Calculated properties

Compound & System & Method & Effective coordination number of tantalum & Average bond distance of Ta to its bonded neighbors [Å] & Effective coordination number of oxygen & Average bond distance of O to its bonded neighbors [Å] \\
\hline
antipolar orthorhombic (Pbca) Hf0.5Zr0.5O2 with In on 3.12% of the cation sites and Ta on 3.12% of the cation sites & stress-free, one quasi-random Hf15Zr15InTaO64 cell & r2SCAN+rVV10 & 6.7 & 2.050 & 3.4 & 2.137 \\